Computed values

amorphous InGaZnO₄, O atom (bonded to 1 In, 1 Ga and 1 Zn; 3.22 Å from the defect) at an O vacancy (charge +2; the missing O was bonded to 2 In and 2 Ga; nearest metals In at 2.2 Å, Ga at 2.3 Å, Ga at 2.4 Å, In at 2.7 Å and Ga at 3.3 Å) | LAK on r2SCAN geometries (remark: such values missed their lab check; a learned potential made the glass; the sign means little, as η is near 1) | ¹⁷O quadrupolar coupling constant C_Q: 3.71 MHz
monoclinic ZrO₂, Si_{Zr}–Al_{Zr} complex, charge 0, spin 1/2, about C1 symmetry, nucleus: Zr with 7 O at 2.04 to 2.36 Å, 2.16 Å from the atom with the most spin | DD-PBE0 on HSE06 geometries (remark: a lower, rearranged state exists; the isotropic part is numerically unsure by about 3 MHz; the isotropic part lacks core polarization) | isotropic ⁹¹Zr HFCC: 7.88 MHz
amorphous InGaZnO_x (In/Ga/Zn molar ratio 10/1/1), In atom (bonded to 5 O; 3.64 Å from the defect) at an O vacancy (charge +2; the missing O was bonded to 2 In and 1 Zn; nearest metals Zn at 1.9 Å, In at 2.2 Å, In at 2.3 Å, In at 3.2 Å and In at 3.5 Å) | LAK on r2SCAN geometries (remark: such values missed their lab check, which had only other elements; a learned potential made the glass) | indium-115 quadrupolar coupling C_Q: -151 MHz
amorphous InGaZnO_x (In/Ga/Zn molar ratio 1/3/2), O atom (neighbours Ga at 1.93 Å (which has 5 O), Ga at 1.94 Å (5 O), Zn at 2.04 Å (5 O), In at 2.16 Å (5 O)), pristine, quenched model 7, 1 eV broadening, energies calibrated against the measured ZnO peak | r2SCAN with half a core hole (remark: such values missed their lab check; a learned potential made the glass) | oxygen K-edge XAS onset (0.25 Mb cross-section threshold): 532.48 eV | absorption-weighted mean photon energy ⟨E⟩ at the O K edge from 528 to 548 eV: 539.34 eV | position of the 1st of 3 absorption peaks at the O K edge: 535.2 eV | E_peak (O K-edge XAS, 2nd of 3 peaks): 539.9 eV | oxygen K-edge NEXAFS peak position (3rd peak out of 3): 542.5 eV
adsorbed Al(CH₃)₂ splitting into adsorbed Al(CH₃) and CH₃ on the η2-CuAl(001) slab (Al/Cu-terminated, axes b < c < a) | r2SCAN+rVV10//rev-vdW-DF2 (remark: the same calculation in rev-vdW-DF2 missed its lab check) | transition-state energy relative to the adsorbed reactant: 0.47 eV
In-Ga-O in the amorphous phase (In:Ga at. ratio 3:1), O atom (bonded to 4 In at 2.09 to 2.25 Å) (the higher in coupling of 2 such), quenched sample no. 8, free of defects | LAK on r2SCAN geometries (remark: such values missed their lab check; a learned potential made the glass) | ¹⁷O quadrupolar coupling constant C_Q: -1.55 MHz
4H-SiC, B_{C}–Al_{Si} complex, 4H polytype, charge -1, spin 1/2, on the hexagonal site of Si and the quasi-cubic site of C, about Cs symmetry, nucleus: C with 3 Si at 1.85 to 1.86 Å and 1 Al at 1.96 Å, 3.27 Å from the atom with the most spin, mean of 2 alike | HSE06 | A_iso(¹³C): 11.4 MHz | anisotropic ¹³C HFC A_aniso (A∥ = A_iso + 2A_aniso): 4.74 MHz | net unpaired spin inside the atomic Voronoi polyhedron: 0.042 electrons | net s-electron spin within the atom's projector augmented-wave sphere: 0.003 electrons | p contribution to the site's PAW-sphere spin magnetisation: 0.025 electrons
superlattice of alternating rutile TiO₂ and GeO₂ layers in the (101) orientation, alternating 1 and 3 cation planes, relaxed to zero stress, space group P21/c, ideal rutile axes, single-domain response at constant strain and 0 K | LDA (remark: the same calculation in r2SCAN+rVV10 missed its lab check; undoped rutile TiO2 comes out much too soft) | directionally averaged static relative permittivity εr: 77.7 | cross-plane static dielectric constant κ: 18.8 | static dielectric constant along a: 92.4 | total (electronic + ionic) dielectric constant along b: 108 | zero-frequency relative permittivity for E ∥ c: 33.0
bare Cu(111), N atom (in a molecule with no bond to the surface; bonded to H and 2 C) of intact adsorbed pyrrole, coverage 1.14 per nm² | RPBE ΔSCF on r2SCAN+rVV10 geometries (remark: not checked against measurements; a charge-transfer final state, so the main line may lie higher) | core-level N 1s binding-energy shift (relative to N bonded to H and 2 C in gaseous pyrrole, after adding the adsorbate-free surface's work function): -1.04 eV
adsorbed C atom on Si-terminated tetragonal WSi₂(112) in the presence of preadsorbed Cl (4.8 atoms nm⁻²), periodic surface cell of 1.24 square nanometres | r2SCAN+rVV10//rev-vdW-DF2 (remark: the same calculation in rev-vdW-DF2 missed its lab check on clean surfaces; the surface itself rearranges) | E_ads − E_ads(clean surface), positive if weaker: 0.16 eV
Pd₃Be [Cmcm, No. 63], J ⟂ [11̄0] within the (110) surface plane, single crystal, Fuchs-Sondheimer-type diffuse surfaces with p = 0 | r2SCAN + a Boltzmann size-effect model (remark: not checked against measurements; its bulk resistivity comes from a calculation that missed its lab check) | thin-film resistivity at 295 K and 5 nm thickness: 25.3 micro-ohm cm | thin-film resistivity at 295 K and 10 nm thickness: 16.6 micro-ohm cm | thin-film resistivity at 295 K and 20 nm thickness: 12.0 micro-ohm cm
monoclinic HfO₂ [P2₁/c, No. 14], Si_{Hf}–Si_{Hf} complex, overall spin moment 1 μB when the defect charge is +1, 0 μB when it is 0 | HSE06 | (+1/0) defect level above the top of the valence band: 0.94 eV | (+1/0) defect level below the bottom of the conduction band: 4.78 eV
clean Ir(111) surface, band of the antisymmetric C-H stretch of CH3 bonded to C (4 modes per cell) at the reacting site after the step ZnEt2 → ZnEt* + Et*, slab model with a cell area of 1.0 nm² | PBEsol (remark: such values missed their lab check in r2SCAN+rVV10; the product may have lower forms) | intensity-weighted band center in the harmonic approximation: 2970 cm^-1
H-decorated V_O near the interface between the (001) face of monoclinic HfO₂ and amorphous SiO₂, 0.8 Å inside the m-HfO₂ layer, measured from interface 2 | r2SCAN (remark: one site in one model; the defect moves or rebonds away from this site; not checked against measurements) | binding energy (positive if bound) relative to interstitial H 4.7 Å into the monoclinic HfO2 (Fermi level at mid-gap of monoclinic HfO2): 0.44 eV
Ru-on-Ru(101̄1) thermal ALD with (η⁴-TMM)Ru(CO)₃ dosed first, O₂ second and H₂ third, doses: 10 Pa for 2 s then 100 Pa for 10 s then 100 Pa for 10 s, with 5 s purges, tmm: trimethylenemethane | a mean-field microkinetic model on RPBE//rev-vdW-DF2 (worse than guessing on published processes) (remark: this model missed its lab check; the model has no sink for the precursor's carbon, so any that stays limits growth; no sign that the precursor is stable; saturation is unsure, as dense layers rebuild the surface) | T_max of the ALD window (temperature scan from 50 to 400 °C): 400 °C
Si-I, S_{Si}–Bi_{Si} complex, overall spin moment 0 μB when the defect charge is +1, 1 μB when it is 0 | DD-r2SCAN (remark: it has rearranged away from the named sites; such values missed their lab check) | lattice relaxation energy in charge state +1, starting from the relaxed structure of charge state 0: 0.04 eV | Huang-Rhys parameter for charge state +1, from the relaxed geometry of charge state 0: 1.4 | effective phonon energy ħΩ in charge state +1, along the +1/0 configuration coordinate: 31 meV | lattice relaxation energy in charge state 0, starting from the relaxed structure of charge state +1: 0.04 eV | Huang-Rhys parameter for charge state 0, from the relaxed geometry of charge state +1: 1.3 | effective phonon energy ħΩ in charge state 0, along the +1/0 configuration coordinate: 29 meV